formula  case  method  remark  transition-state energy (relative to the separated reactants) [eV]  activation barrier (from the adsorbed state) [eV]  shift of the transition-state energy by the inhibitor (inhibited less uninhibited surface, each at its best site) [eV]  reaction energy (from the separated reactants to the adsorbed products) [eV]  reaction energy (from the separated reactants to the separated products) [eV]
amorphous SiO₂ with 4.1 OH/nm²  reaction O-H* + TaCl5 → O-TaCl4* + HCl at a full inhibitor layer of (dimethylamino)trimethylsilane (bound by SiMe3(NMe2) + H* → SiC3H9* + C2H7N; 2.8 per nm²), 1.45 nm² cell  r²SCAN+rVV10  not checked against measurements; one patch of a glass that a learned potential made; the slab has a lower form  1.58  2.11  2.00  0.36  0.58